| Compound | Method | Remark | Trap level Et − Ev (-/2-) [eV] | Trap depth Ec − Et (-/2-) [eV] | (-1/-2) transition level referenced to vacuum [eV] |
|---|---|---|---|---|---|
| Ti on Mo's site beside O on S's site in free-standing monolayer 2H-MoS2 | r²SCAN+rVV10+SOC | such values missed their lab check | 1.77 | -0.04 | -4.35 |